PBEsol on r²SCAN+rVV10 geometries predicts that the Ruddlesden–Popper (RP) compound Sr4Hf3O10 (0% biaxially strained (001) film, P21/c structure, axes as in the high-symmetry RP parent cell, a ≤ b) (remark: not checked against measurements; the Ruddlesden-Popper cell can't hold tilts that may lower it) has a mean Z*_aa(O) of -2.68 e, a site-averaged b-axis Born effective charge of oxygen of -2.68 e and an average Born effective charge of O along the c axis of -2.65 e.
PBEsol on r²SCAN+rVV10 geometries predicts that a SrTiO3-based perovskite alloy with 1 Ca on the Sr sublattice and 1 Hf on the Ti sublattice per 8 formula units (one SQS supercell relaxed to zero stress, P1 symmetry, pseudocubic a ≤ b ≤ c) (remark: not checked against measurements) has a mean Z*_aa(O) of -3.07 e, a site-averaged b-axis Born effective charge of oxygen of -3.10 e and an average Born effective charge of O along the c axis of -3.02 e.